First-principles data

crystal; symmetry; method; remark; mixing energy relative to SrCuO2 and CaCuO2 in the P4/mmm structure [meV/atom]
SrCa2Cu3O6; C2/m; rev-vdW-DF2; doubtful: it includes the strain energy of another functional's geometry; 9.197